Computed values

[HSE06] Pb2FeO5 (Cmcm, no. 63): maximum absolute local magnetic moment on Fe (atomic-sphere integration) = 3.94 μ_B
[HSE06] Rb3CuNi2F9 (C2/m): maximum absolute local magnetic moment on Ni (atomic-sphere integration) = 1.74 μ_B, maximum absolute local magnetic moment on Cu (atomic-sphere integration) = 0.82 μ_B
[HSE06] Y6AlSe4 (Cmcm, no. 63): maximum absolute local magnetic moment on Y (atomic-sphere integration) = 0.12 μ_B
[HSE06] V3Sb2S6 (P6_3/mcm, no. 193): maximum absolute local magnetic moment on V (atomic-sphere integration) = 1.35 μ_B, maximum absolute local magnetic moment on S (atomic-sphere integration) = 0.12 μ_B
[HSE06] Ac2NiMnO6 (C2/m): maximum absolute local magnetic moment on Mn (atomic-sphere integration) = 2.74 μ_B, maximum absolute local magnetic moment on Ni (atomic-sphere integration) = 1.66 μ_B
[HSE06] Mn11Ta4O21 (P-3c1, no. 165): maximum absolute local magnetic moment on Mn (atomic-sphere integration) = 4.22 μ_B
[HSE06] RhRuO4 (I4_1md, no. 109): maximum absolute local magnetic moment on Ru (atomic-sphere integration) = 1.00 μ_B, maximum absolute local magnetic moment on Rh (atomic-sphere integration) = 0.42 μ_B
[HSE06] Fe2(C2O4)(HPO4)2·2H2O (P-1, no. 2): maximum absolute local magnetic moment on Fe (atomic-sphere integration) = 4.02 μ_B, maximum absolute local magnetic moment on O (atomic-sphere integration) = 0.10 μ_B
[HSE06] FrBa2Ni2F9 (R3m, no. 160): maximum absolute local magnetic moment on Ni (atomic-sphere integration) = 1.75 μ_B
[HSE06] GdVO3 (P-1): maximum absolute local magnetic moment on Gd (atomic-sphere integration) = 6.83 μ_B, maximum absolute local magnetic moment on V (atomic-sphere integration) = 1.54 μ_B
[HSE06] Sr2Cu(SeO3)3 (P-1, no. 2): maximum absolute local magnetic moment on Cu (atomic-sphere integration) = 0.76 μ_B
[HSE06] SrV(AsO4)2 (C2/m): maximum absolute local magnetic moment on V (atomic-sphere integration) = 0.79 μ_B